Computed values

compound & space group & system & functional & remark & result \\
\hline
Mg$_{3}$V$_{2}$O$_{8}$ & #64 & Fe-on-Mg substitution (site 2 of 2), substitution level 1/6 & PBEsol+SOC & - & net spin moment of the cell 3.998 μB; largest spin moment on one atom 3.464 μB; largest orbital moment on one atom, in size 0.125 μB \\
Zr$_{2}$FePtSb$_{2}$ & #122 & neutral Fe-on-Pt antisite, supercell size: 24 atoms & TASK & doubtful & net spin moment of the cell 2.002 μB \\
BaRh$_{2}$F$_{12}$ & #2 & neutral vacant Rh site, supercell size: 30 atoms & r2SCAN+rVV10 & - & net spin moment of the cell 9 μB; largest spin moment on one atom 1.164 μB \\
CuSe2Br & P21/c & Cl substituting for Se (site 1 of 2), 1 in 16 & r2SCAN+D3(BJ)-ATM & - & net spin moment of the cell 1 μB; largest spin moment on one atom 0.239 μB \\
AgCuFe$_{2}$O$_{4}$ & #187 & Mn-on-Ag substitution, substitution level 1/4 & r2SCAN+rVV10 & - & net spin moment of the cell 44 μB; largest spin moment on one atom 4.032 μB \\
delafossite LaCuO2 & R-3m & Cd substituting for Cu, 12.5% Cd & r2SCAN+D4 & - & net spin moment of the cell 1 μB; largest spin moment on one atom 0.145 μB \\
HoOH & #216 & N-on-O substitution, with 25% nitrogen & TASK & doubtful & net spin moment of the cell 16.17 μB; largest spin moment on one atom 3.948 μB \\
antifluorite Mg$_{2}$Ge & - & Nb-on-Mg substitution, substitution level 1/32 & vdW-DF & doubtful: the moment doesn't fit the electron count, so bands are partly filled on this k-mesh & net spin moment of the cell 1.296 μB; largest spin moment on one atom 0.891 μB \\
Ba$_{2}$ZrSnO$_{6}$ & #225 & As-on-O substitution, substitution level 1/24 & r2SCAN & - & net spin moment of the cell 1 μB; largest spin moment on one atom 0.366 μB \\
RhCoNiAl & I-4m2 & neutral Ni-on-Al antisite, 32-atom cell & r2SCAN+rVV10 & doubtful & net spin moment of the cell 24.08 μB \\
H$_{4}$MnPO$_{5}$F & #2 & neutral vacant H site (site 2 of 4), supercell size: 24 atoms & HLE17 & - & net spin moment of the cell 9 μB; largest spin moment on one atom 4.683 μB \\
InGaZnO$_{4}$ & #160 & Mn-on-Ga substitution, substitution level 1/4 & PBEsol+U & - & net spin moment of the cell 4 μB; largest spin moment on one atom 3.839 μB \\
InAlB4N6 & P3m1 & Ge substituting for B (site 1 of 4), 25% Ge & r2SCAN & doubtful: the moment doesn't fit the electron count, so bands are partly filled on this k-mesh & net spin moment of the cell 0.804 μB; largest spin moment on one atom 0.226 μB \\
cubic CdO2 & Pa-3 & neutral Li interstitial, 24-atom cell & MS1 & - & net spin moment of the cell 1.001 μB; largest spin moment on one atom 0.440 μB \\
AuAlClBr3 & - & S substituting for Br (site 2 of 3) in a sheet, 1 in 18 & PBEsol & - & net spin moment of the cell 1 μB; largest spin moment on one atom 0.353 μB \\
In$_{7}$GaP$_{4}$As$_{4}$ & #25 & neutral native P interstitial, supercell size: 32 atoms & LDA & doubtful: the moment doesn't fit the electron count, so bands are partly filled on this k-mesh & net spin moment of the cell 0.500 μB; largest spin moment on one atom 0.179 μB \\
B$_{5}$N$_{3}$P$_{2}$ & #44 & neutral vacant B site (next to 3 N), supercell size: 70 atoms & PBEsol & doubtful: the cell isn't fully relaxed & net spin moment of the cell 1 μB; largest spin moment on one atom 0.188 μB \\
Bi2Ge3O9 & P63/m & Ni substituting for Ge, 1 in 6 & r2SCAN+rVV10 & - & net spin moment of the cell 4 μB; largest spin moment on one atom 2.036 μB \\
Ga$_{3}$Al$_{3}$PAs$_{5}$ & #25 & neutral Ga-on-As antisite (next to 4 Al), supercell size: 24 atoms & r2SCAN & doubtful: the moment doesn't fit the electron count, so bands are partly filled on this k-mesh & net spin moment of the cell 1.082 μB; largest spin moment on one atom 0.199 μB \\
PdSnSe$_{3}$ & #12 & neutral vacant Pd site, supercell size: 30 atoms & rVV10 & doubtful: the moment doesn't fit the electron count, so bands are partly filled on this k-mesh & net spin moment of the cell 1.725 μB; largest spin moment on one atom 0.235 μB \\
Na$_{5}$NpO$_{6}$ & #12 & neutral vacant Na site (site 2 of 3), supercell size: 36 atoms & r2SCAN & - & net spin moment of the cell 1 μB; largest spin moment on one atom 0.115 μB \\
TlIO$_{3}$ & #160 & neutral I-on-Tl antisite, supercell size: 45 atoms & r2SCAN & - & net spin moment of the cell 2 μB \\
alpha-Cu$_{3}$V$_{2}$O$_{8}$ & #2 & Si-on-vanadium substitution, substitution level 1/4 & optPBE-vdW & doubtful: the moment doesn't fit the electron count, so bands are partly filled on this k-mesh & net spin moment of the cell 4.006 μB; largest spin moment on one atom 0.563 μB \\
LuRb$_3$P$_2$O$_8$ & P$\bar{3}$m1 & neutral $\mathrm{V_{P}}$, 42-site supercell & r2SCAN+D4 & - & net spin moment of the cell 1 μB; largest spin moment on one atom 0.464 μB \\
gamma-InSe & R3m & Pd substituting for In (site 2 of 2), 1 in 14 & rVV10 & doubtful: the moment doesn't fit the electron count, so bands are partly filled on this k-mesh & net spin moment of the cell 0.557 μB; largest spin moment on one atom 0.205 μB \\
Sc$_{2}$InN$_{3}$ & #47 & neutral vacant In site, supercell size: 24 atoms & PBEsol+SOC & doubtful: the moment doesn't fit the electron count, so bands are partly filled on this k-mesh & net spin moment of the cell 2.421 μB; largest spin moment on one atom 0.329 μB; largest orbital moment on one atom, in size 0.001 μB \\
α-SrSiO3 & C2/c & Sc substituting for Sr (site 1 of 2), 1 in 6 & r2SCAN+D3(BJ)-ATM & - & net spin moment of the cell 1 μB; largest spin moment on one atom 0.604 μB \\
K$_{2}$HSBr & #11 & Ba-on-K substitution (7-fold site), substitution level 1/12 & r2SCAN & doubtful: this method may have relaxed the cell to another structure than the given one & net spin moment of the cell 1 μB; largest spin moment on one atom 0.311 μB \\
KScIn$_{2}$Br$_{6}$ & #146 & Pb-on-In substitution (site 2 of 2), substitution level 1/6 & PBEsol & - & net spin moment of the cell 1 μB; largest spin moment on one atom 0.431 μB \\
Al$_{3}$BP$_{3}$As & #25 & Sn-on-P substitution (next to 2 Al and 2 B), substitution level 1/12 & PBEsol & doubtful: the moment doesn't fit the electron count, so bands are partly filled on this k-mesh & net spin moment of the cell 0.532 μB; largest spin moment on one atom 0.062 μB \\
ScTlIn$_{2}$Cl$_{6}$ & #146 & Mg-on-Tl substitution, substitution level 1/4 & LDA & - & net spin moment of the cell 1 μB; largest spin moment on one atom 0.375 μB \\
ordered Mg$_{0.5}$Zn$_{0.5}$Se & #26 & As-on-Se substitution (site 2 of 2), substitution level 1/16 & mBEEF & - & net spin moment of the cell 1 μB; largest spin moment on one atom 0.326 μB \\